DFT results

Crystal	Symmetry	System	Theory	Remark	Result
Ho3TaO7	C2221	-	HSE06	without spin-orbit coupling	Nv*K* (electrons, HSE06) 1.1; me* (HSE06, lightest direction) 0.77 m_e; HSE06 conduction-band effective mass in the heavy-mass direction 3.15 m_e; smallest HSE06 direct gap between the first and second conduction bands near the band edge 0.17 eV; assured electron complexity factor (HSE06) 1.1; assured electron density-of-states effective mass (HSE06) 1.51 m_e
BaAuZn2Ge	I4mm	(1 1 0) facet	r2SCAN	-	work function φ 3.24 eV
Sc2Mn3Ir	C2/m	(2 0 -1) facet	r2SCAN	-	work function φ 3.09 eV
Sc4GeTe3	Cmmm	(201) surface	r2SCAN	-	E_surf 0.49 J m⁻²
Cr2Ni	P42/mnm	-	r2SCAN	-	ΔE for the lowest-energy site swap of two unlike atoms 0.21 eV
Mg2Cd2Te3Se	Cm	-	the study of doping limits (r2SCAN+rVV10, against HSE06's band edges)	-	p-type doping limit relative to the valence band maximum 0.06 eV; n-type Fermi-level pinning position below the conduction band edge -0.135 eV
In2Ga4O9	C2/m	-	r2SCAN	-	G-modulus 67 GPa; elastic modulus (E) 176 GPa
pyrite-type MgTe2	-	-	DD-RSH-CAM with spin-orbit coupling	-	theoretical energy by which the lowest direct gap exceeds the band gap with the DD-RSH-CAM functional 0.00 eV